Computed values

NbW2S6, S-site Bi (next to 1 Nb and 2 W) in a sheet, 1 out of 30
functional: r²SCAN+D3(BJ)
remark: doubtful
electron work function: 5.84 eV

In3GaAlP5 (space group R3m), (11-20) surface, t_film = 8.1 Å
functional: r2SCAN
CBM depth below vacuum: 3.92 eV

TiTaNbO6 (space group C2/m), neutral Ta vacancy (site 2 of 2), 36 atoms/cell
functional: PBEsol
electronic density of states near the Fermi level (within about 0.4 eV): 0.196 states/eV per atom

SOD-MgO, (001) surface, t_film = 9.4 Å
functional: PBE
CBM depth below vacuum: 3.74 eV
expt.: MgO (Fm-3m): electron affinity = 1 eV

Cu3Al4 (space group C2/m), (100) surface, t_film = 17.4 Å
functional: r2SCAN
surface energy γ: 1.12 J m-2

3R-NbS2 (space group R3m), 2D form, 2-layer
functional: r²SCAN+D3(BJ)
electronic density of states near the Fermi level (within about 0.2 eV): 0.918 states/eV per atom

MnAu4 (space group I4/m), (110) surface, t_film = 13.7 Å
functional: PBEsol
electronic density of states near the Fermi level (within about 0.2 eV): 0.381 states/eV per atom
spin polarization near EF: -24.98 %
largest atomic spin magnetic moment: 3.969 μ_B

Si2C (space group C222_1), (010) surface, t_film = 11.0 Å
functional: PBE
remark: doubtful: the cells may differ in a second way, such as a distortion that only some of them made, so their differences needn't come from the stated change
surface energy γ: 1.31 J m-2

In3P2Sb (space group P3m1), Sb-site S, 1 out of 4
functional: PBEsol
calculated highest occupied to lowest unoccupied eigenvalue gap: 0.000 eV

stishovite (SiO2), (101) surface, t_film = 4.5 Å
functional: non-SCC DFTB (tight binding)
surface energy γ: 0.60 J m-2
expt.: SiO2 (phase not stated): mean surface energy = 0.3 J/m²

SnSi2Ge3 (space group Imm2), (010) surface, 18.2 Å film, hydrogen-capped
functional: r2SCAN
CBM depth below vacuum: 3.53 eV

SnSi5N8 (space group Pm)
functional: GFN1-xTB (tight binding)
arithmetic mean of the Voigt and Reuss shear moduli: 73.44 GPa
Hill-averaged Young's modulus: 188.9 GPa
ν (Hill average): 0.286
empirically predicted hardness HV: 11.09 GPa

WMo3N2 (space group Imm2), (100) surface, t_film = 4.2 Å
functional: RPBE
remark: doubtful
electronic density of states near the Fermi level (within about 0.2 eV): 0.915 states/eV per atom

fcc Ru, (001) surface, t_film = 5.6 Å
functional: LDA
electron work function: 5.00 eV
expt.: Ru (P63/mmc): work function = 5.52 eV ((001) face, macroscopic work function)

CaPbF4 (space group P2_1/m)
functional: PBEsol
conduction-band effective mass: 0.86 mₑ

PbSnSSe (space group R3m), Sn-site In, 1 out of 7
functional: PBEsol
cell length a: 4.189 Å
lattice parameter c: 20.41 Å
⟨dNN⟩ (dopant site, 6-fold coordination): 2.871 Å
change in average atomic volume: -0.594 %

RbAu4In2 (space group I4/mcm), (101) surface, 6.0 Å film
functional: r²SCAN+SOC
electronic density of states near the Fermi level (within about 0.2 eV): 0.343 states/eV per atom

Cd2TeSe (space group P-4m2)
functional: bond-order (force field)
shear sound speed (polycrystalline): 1.792 km s⁻¹
Debye temperature from elastic wave velocities: 190.8 K

Ge3Si2C3 (space group P3m1), (11-20) surface, t_film = 4.9 Å
functional: PBE
mean nearest-neighbor separation: 1.904 Å
z_max − z_min of the slab's atomic positions: 4.783 Å
min. internuclear distance: 1.373 Å

NbW2MoSe8 (space group Pmm2), neutral O interstitial, 24-atom cell
functional: PBE+D3(BJ)
maximum host-atom displacement: 0.500 Å

Si5C3Ge2 (space group Cm), Ga substituting for Si (site 5 of 5), 20% Ga
functional: optB88-vdW
electronic density of states near the Fermi level (within about 0.4 eV): 0.106 states/eV per atom

rock salt ScS (space group Fm-3m), (110) surface, t_film = 10.9 Å
functional: BLYP
surface energy γ: 0.76 J m-2

Co2IrAl3 (space group P-3m1)
functional: PBEsol
shear sound speed (polycrystalline): 3.530 km s⁻¹
Debye temperature from elastic wave velocities: 510.1 K

Ba2Sn (space group Pnma), (010) surface, t_film = 11.4 Å
functional: PBE
VBM depth below vacuum: 2.44 eV

Bi2LaFeO6 (space group R3)
functional: PET-OMat-S (machine-learned potential)
Γ-point frequency of the computational cell's topmost phonon branch: 554.4 1/cm
enthalpy of mixing ΔH_mix from the R3c end members BiFeO3 and BiLaO3: 53.89 meV per atom

B4N3P (space group Cm)
functional: PBE
lowest zone-center optical phonon frequency (negative if imaginary): 312.6 1/cm

ZrSnS2Se2 (space group Pm), neutral S vacancy (next to 1 Sn and 2 Zr), 24-atom cell, from the pure elements
functional: PBE+D3(BJ)
defect formation enthalpy ΔHf: 1.85 eV

Be2YNbSi2 (space group P-3m1), +2% biaxial strain in the (0001) plane, indexed on the ordered cell
functional: PBE
electronic density of states near the Fermi level (within about 0.4 eV): 0.271 states/eV per atom

HfSiO4 (space group I4_1/amd), (110) surface, t_film = 6.9 Å
functional: LDA
VBM depth below vacuum: 8.14 eV

Mg2GeSiN4 (space group P2_1)
functional: HSE06@PBE
calculated largest eigenvalue gap in the neighborhood of the Fermi level: 5.062 eV
calculated highest occupied to lowest unoccupied eigenvalue gap: 5.062 eV

3C-SiC (space group F-43m), (110) surface, d_slab = 4.7 Å, hydrogen termination
functional: RPBE+D3
VBM depth below vacuum: 5.17 eV

SiGe (space group P3m1), neutral Ge vacancy (site 1 of 6), 36-atom cell, Si-rich
functional: MACE-MPA-0 (machine-learned potential)
defect formation enthalpy ΔHf: 2.78 eV